Calculated properties

We ran r2SCAN+U on NiHfTeO₆ (No. 163) and found that its basal-plane hole effective mass is 6.8 m_0 and its hole effective mass along the c axis is 1.7 m_0.